Compound  Symmetry  System  Method  Computed energy gap [eV]
PbMn2I6  C2/m  -  HSE06+D3  3.46
PtPdZn4 (1 1 0)  No. 12  13.4 Å thick film  N12  0.00